First-principles data

- Cl in place of one Mo atom in the top plane of the Mo(110) surface, Cl relaxes off the site: r2SCAN+rVV10 on rescaled rev-vdW-DF2 geometries (remark: the same calculation in rev-vdW-DF2 missed its lab check on pure metals) ΔE for host + HCl(g) → host with Cl replacing one Mo + ½ H2(g) + Mo(s) -1.07 eV, impurity segregation energy, E(this site) − E(same site type 4.4 Å deep) -5.06 eV
- Al in place of one Co atom 2.1 Å below the Al/Co-terminated CoAl(110) surface: RPBE on rescaled rev-vdW-DF2 geometries (remark: the same calculation in rev-vdW-DF2 missed its lab check on pure metals) Al-for-Co substitutional energy E_subst (reference states: pure solid Al, pure ferromagnetic solid Co) 0.88 eV, impurity segregation energy, E(this site) − E(same site type 4.1 Å deep) -0.76 eV
- Nb in place of one Si atom in the top plane of the Ni/Si-terminated NiSi(111) surface, axes b < a < c: RPBE on rescaled rev-vdW-DF2 geometries (remark: the same calculation in rev-vdW-DF2 missed its lab check on pure metals) energy to replace one silicon atom with niobium using the elemental solids as reservoirs 1.14 eV, impurity segregation energy, E(this site) − E(same site type 4.9 Å deep) -0.41 eV
- Ag substituting for one Ir atom 4.6 Å beneath the stepped Ir(211) surface: BEEF-vdW on rescaled rev-vdW-DF2 geometries (remark: the same calculation in rev-vdW-DF2 missed its lab check on pure metals) energy to replace one iridium atom with silver using the elemental solids as reservoirs 1.64 eV
- Si-terminated C54 TiSi2(111) slab with P substituted at one Si site 4.4 Å below the surface, shortest axis a, longest axis c: BEEF-vdW on rescaled rev-vdW-DF2 geometries (remark: the same calculation in rev-vdW-DF2 missed its lab check on pure metals; the clean surface is partly reconstructed) substitutional incorporation energy (P source: gaseous PH3 minus 3/2 H2, Si sink: crystalline Si) -0.43 eV
- one Si dopant at a first-layer W lattice site of the W(100) slab: r2SCAN+rVV10 on rescaled rev-vdW-DF2 geometries (remark: the same calculation in rev-vdW-DF2 missed its lab check on pure metals) energy to replace one tungsten atom with silicon using the elemental solids as reservoirs -1.68 eV, impurity segregation energy, E(this site) − E(same site type 4.6 Å deep) -2.59 eV
- one P dopant at a first-layer Rh lattice site of the Rh(110) slab: BEEF-vdW on rescaled rev-vdW-DF2 geometries (remark: the same calculation in rev-vdW-DF2 missed its lab check on pure metals) substitutional incorporation energy (P source: gaseous PH3 minus 3/2 H2, Rh sink: crystalline Rh) -2.23 eV, impurity segregation energy, E(this site) − E(same site type 5.2 Å deep) -1.76 eV
- Sn in place of one Ru atom 3.0 Å below the Ru(10-10) surface: BEEF-vdW on rescaled rev-vdW-DF2 geometries (remark: the same calculation in rev-vdW-DF2 missed its lab check on pure metals) substitution energy referenced to solid α-Sn and solid Ru 0.88 eV, impurity segregation energy, E(this site) − E(same site type 4.6 Å deep) 0.14 eV
- Sc in place of one Mo atom 1.1 Å below the Si-terminated tetragonal MoSi2(112) surface: rev-vdW-DF2 (remark: this method missed its lab check on pure metals) energy to replace one molybdenum atom with scandium using the elemental solids as reservoirs 0.39 eV, impurity segregation energy, E(this site) − E(same site type 5.0 Å deep) -0.88 eV
- Al-terminated θ-CuAl2(001) slab with one Sb-for-Al substitution in its top atomic layer: BEEF-vdW on rescaled rev-vdW-DF2 geometries (remark: the same calculation in rev-vdW-DF2 missed its lab check on pure metals) substitutional incorporation energy (Sb source: gaseous SbH3 minus 3/2 H2, Al sink: crystalline Al) -1.69 eV, impurity segregation energy, E(this site) − E(same site type 4.7 Å deep) -1.31 eV
- Si-terminated TaSi2(10-12) with one Ta atom 0.8 Å below the surface replaced by Zn, zinc relaxes away from the ideal site: rev-vdW-DF2 (remark: this method missed its lab check on pure metals) energy to replace one tantalum atom with zinc using the elemental solids as reservoirs 1.62 eV, impurity segregation energy, E(this site) − E(same site type 4.2 Å deep) -2.02 eV
- Si-terminated NbSi2(10-12) surface with one Si atom at 0.4 Å depth replaced by Al: RPBE on rescaled rev-vdW-DF2 geometries (remark: the same calculation in rev-vdW-DF2 missed its lab check on pure metals) energy to replace one silicon atom with aluminum using the elemental solids as reservoirs 0.37 eV, impurity segregation energy, E(this site) − E(same site type 4.1 Å deep) 0.02 eV
- Si-terminated Mo3Si(110) with one Mo atom 1.5 Å below the surface replaced by O, oxygen relaxes away from the ideal site: rev-vdW-DF2 (remark: this method missed its lab check on pure metals; metastable, as the impurity lies lower away from the site) formation energy of substitutional O on the Mo site relative to H2O(g) − H2(g) and Mo(s) 1.76 eV, impurity segregation energy, E(this site) − E(same site type 4.1 Å deep) -0.95 eV
- one F-for-Si substitution 4.4 Å deep in tetragonal WSi2(112) with Si termination: r2SCAN+rVV10 on rescaled rev-vdW-DF2 geometries (remark: the same calculation in rev-vdW-DF2 missed its lab check on pure metals) ΔE for host + HF(g) → host with F replacing one Si + ½ H2(g) + Si(s) 3.48 eV
- Mg in place of one Si atom 3.1 Å below the Si-terminated PtSi(011) surface, axes b < a < c: BEEF-vdW on rescaled rev-vdW-DF2 geometries (remark: the same calculation in rev-vdW-DF2 missed its lab check on pure metals) energy to replace one silicon atom with magnesium using the elemental solids as reservoirs -0.60 eV, impurity segregation energy, E(this site) − E(same site type 5.1 Å deep) -0.13 eV
- Si-terminated NiSi2(111) surface with one Si atom at 4.6 Å depth replaced by O, oxygen relaxes away from the ideal site: RPBE on rescaled rev-vdW-DF2 geometries (remark: the same calculation in rev-vdW-DF2 missed its lab check on pure metals) formation energy of substitutional O on the Si site relative to H2O(g) − H2(g) and Si(s) 1.94 eV